DFT results

CCSD(T)//ωB97X-D3(BJ) predicts that gas-phase AsCl homolysis to As and Cl (remark: not checked against measurements) has a 0 K bond dissociation energy of 2.98 eV.
transition-state theory on rev-vdW-DF2//r²SCAN+rVV10 (no better than guessing on published processes) gives the initial uptake of (2,4-dimethylpentadienyl)(ethylcyclopentadienyl)ruthenium with no inhibitor on clean Ru(0001) surface versus an a-HfO$_{2}$ surface with 6.7 OH groups per nm² (10 Pa precursor partial pressure) (remark: this method missed its lab check on sticking probabilities; first steps on ideal surfaces, not a film's selectivity; one patch of a glass that a learned potential made; this approach missed its lab check on selectivity; uptake on Ru(0001) may be too high) a base-10 logarithm of the uptake rate on Ru(0001) relative to HfO$_{2}$ at 150 °C of 8.8, a base-10 logarithm of the uptake rate on Ru(0001) relative to HfO$_{2}$ at 250 °C of 8.3 and a base-10 logarithm of the uptake rate on Ru(0001) relative to HfO$_{2}$ at 350 °C of 7.9.
r²SCAN+rVV10//rev-vdW-DF2 predicts that the reaction Al(Me-amd)Cl2* → Al(Me-amd)Cl* + Cl* on Al-terminated RuAl(100) (Me-amd: N,N'-dimethylacetamidinate) (remark: the same calculation in rev-vdW-DF2 missed its lab check; the top lies below the separated reactants or products) has an activation energy from the adsorbed reactant of 0.55 eV and an E$_{a}$,app (from the gas-phase reactant) of -1.92 eV.
r²SCAN+rVV10 gives a C atom (bonded to 3 H and Si; one of 3 alike) of intact adsorbed SiMe3Cl on Ru(0001), with a quarter layer of O in hcp hollows (2×2) (coverage 0.99 per nm²) (remark: at best metastable, as a reacted form is lower) a d(C–H) of 1.09 angstrom, a d(C–Si) of 1.85 angstrom and a vertical offset Δz from the highest non-H atom of the pre-adsorption surface of 2.7 angstrom.